crystal, space group, case, functional, remark, result
amorphous In-Ga-Zn oxide (In:Ga:Zn = 5:1:3), -, "Zn atom (bonded to 5 O; 3.97 Å from the defect) at an O vacancy (charge +2; the missing O was bonded to 1 Ga and 2 Zn; nearest metals Zn at 2.4 Å, Zn at 2.5 Å, Ga at 2.7 Å, In at 2.9 Å and Ga at 3.4 Å)", HSE06 on r2SCAN geometries, such values missed their lab check; a learned potential made the glass, ⁶⁷Zn NMR quadrupolar coupling parameter C_Q 20.6 MHz
TiSi2, "Fddd, No. 70", "free-standing (001) slab, 1.7 nm thick,, a < b < c setting, 8 atomic planes", r²SCAN, this method missed its lab check on elements' work functions, Φ 3.55 eV
I* on Si-terminated NbSi2(10-12) (* = surface-bound atom), -, -, rev-vdW-DF2, this method missed its lab check on binding energies, harmonic free energy of adsorption at 10 Pa and 200 °C -1.82 eV; harmonic free energy of adsorption at 10 Pa and 300 °C -1.61 eV; harmonic free energy of adsorption at 10 Pa and 400 °C -1.40 eV
"hydroxylated α-cristobalite SiO2(101) (4.9 OH/nm², single silanols)", -, "etch step (*O)3Si(NH2) + HF(g) → (*O)2SiF(NH2) + *OH (HF breaking the Si-O back bond), 1.63 nm² surface cell", rev-vdW-DF2//r2SCAN+rVV10, r2SCAN+rVV10 missed its lab check on barriers; a higher saddle may lie on the way, "energy barrier from the adsorbed reactants to the transition state 1.42 eV; barrier height relative to the separated reactants 0.61 eV; E_a,rev 0.27 eV"